When Zr4AuAlN2 in P-6m2 is calculated with r²SCAN, the volume is 16.5 Å3/atom.